Calculated properties

| crystal | space group | case | observed | functional | remark | result |
|---|---|---|---|---|---|---|
| USn | P4/mmm | - | - | LDA | - | magnetic moment 0.97 μ_B/atom |
| Fe$_{6}$TlSn | P4/mmm | in the ferromagnetic phase | - | BEEF-vdW | - | magnetic moment 1.66 μ_B/atom |
| SnMg$_{7}$S$_{6}$Se$_{2}$ | P3m1 | - | - | HLE16 | - | hole effective mass m$_{h}$* harmonically averaged over directions 5.785 m_e |
| LaZr2Pd2 | I4/mmm | - | - | r²SCAN | - | formation energy from the elements -0.50 eV per atom |
| LuMn$_{2}$Sn$_{2}$ | I4/mmm | -4.5% equibiaxial strain in (100), other strain components zero | - | PBEsol | not the ground state | magnetic moment 0.21 μ_B/atom |
| Na$_{2}$O | Fd$\bar{3}$m | +2% isotropic strain within the (111) plane | - | PET-OMAD-S+D3(BJ) (machine-learned potential) | - | strain energy 2.699 meV per atom; mean in-plane stress (negative in compression) 0.494 GPa |
| Ta$_{6}$W | C2/m | +1.5% isotropic strain within the (010) plane | - | r²SCAN | - | longest W bond length in the first coordination shell 2.811 Å; (010) out-of-plane strain -1.674 % |
| Ti$_{2}$Fe$_{2}$Rh$_{2}$SiAl | P$\bar{4}$m2 | - | - | BEEF-vdW | - | cell volume per atom 13.1 A^3/atom |
| RbScO2 | R-3m | - | - | PBEsol0 | - | theoretical minimum vertical band gap 5.993 eV |
| AgGaS$_{2}$ | P$\bar{4}$m2 | - | AgGaS2 (I-42d): band gap = 2.6 eV | r²SCAN+SOC | - | theoretical band gap 1.10 eV |
| Ba$_{2}$Fe$_{2}$OSe$_{2}$F$_{2}$ | I4/mmm | - | - | OFR2 | - | magnetic moment 0.89 μ_B/atom |
| YGaB$_{2}$O$_{6}$ | R$\bar{3}$ | - | - | HSE06 | - | cell volume per atom 10.1 A^3/atom |